Ta2Pd3 (I4/mmm), (110) surface, 6.0 Å film | r2SCAN+SOC | density of states within about 0.2 eV of the Fermi level: 0.799 states/eV per atom